At the r²SCAN level, tetragonal ordered Zr0.5Ti1.5As (I4mm, No. 107) shows a formation energy from the elements of -1.00 eV/atom.